Simulation summary

When Cu substituting for Ni in Co2Pd3Ni (Cm) (1 in 6) is calculated with r2SCAN (remark: doubtful: the cells may differ in a second way, such as a distortion that only some of them made, so their differences needn't come from the stated change), the cell parameter a is 13.47 angstrom, the b-axis length is 2.691 angstrom, the lattice parameter c is 4.614 angstrom, the average distance from the dopant site to its 12 nearest neighbors is 2.642 angstrom and the ΔV_atom/V_atom is 0.556 %. We ran r2SCAN on a neutral germanium-on-zinc antisite defect (site 1 of 2) in tetragonal Zn3GeSb4 (I-42m) (supercell of 32 atoms) and found that its DOS within ~0.4 eV of EF is 0.386 states/eV per atom. When hexagonal Co3VZr2 (P63/mmc) is calculated with PBEsol, the bulk modulus B0 is 191 GPa. We ran PBEsol on vanadium replacing zirconium in cubic ZrMgF6 (sublattice concentration 1/4) and found that its energy of substitution is 4.95 eV.